{"compound": "monoclinic Be6Te5Se", "space_group": "Cm", "method": "GFN1-xTB (tight binding)", "Hill-averaged shear modulus G_H [GPa]": 59.53, "Young's modulus (Voigt–Reuss–Hill average) [GPa]": 145.2, "max. Γ phonon freq. (computed cell) [cm^-1]": 690.8, "energy relative to the composition-weighted average of BeSe and BeTe in their F-43m forms [meV per atom]": 19.75, "Poisson's ratio (Voigt–Reuss–Hill average)": 0.220, "polycrystalline longitudinal sound velocity [km/s]": 5.671}
{"compound": "tetragonal ordered Mg0.5Hg0.25Zn0.25O", "space_group": "P4/mmm", "system": "neutral point defect V_O (next to 2 Hg and 4 Mg), supercell size: 32 atoms", "method": "r2SCAN", "average DOS within approximately ±0.4 eV of the Fermi level [states/eV per atom]": 0.002}
{"compound": "Sb3GaSe3STe2", "space_group": "Cm", "method": "LDA", "remark": "doubtful: it includes the strain energy of another functional's geometry", "energy relative to the composition-weighted average of Sb3GaSe4Te2 and Sb3GaS4Te2 in their Cm forms [meV per atom]": 4.176}
{"compound": "cubic MoSi", "space_group": "P213", "method": "r2SCAN", "average DOS within approximately ±0.2 eV of the Fermi level [states/eV per atom]": 0.637}